ωB97M-V//r²SCAN+rVV10 run on α-cristobalite SiO2(101) with 4.9 single silanols per nm², reaction O-SiMe2(NMe2)* + NH2 → O-SiMe2(NMeCH2)* + NH3 (hydrogen abstraction by a radical; following O-H* + SiMe2(NMe2)2 → O-SiMe2(NMe2)* + HNMe2; the grafted Si is bonded to one O of the surface), 1.63 nm² cell (remark: not checked against measurements; depends on whether the radical takes a hydrogen bond) finished: ΔE‡ (from the adsorbed state) = 0.30 eV, ETS − E(separated reactants) = 0.23 eV, barrier for the back reaction of the adsorbed products = 1.01 eV, energetic span δE, max(Ej − Ei) with state j after state i, desorption included = 0.30 eV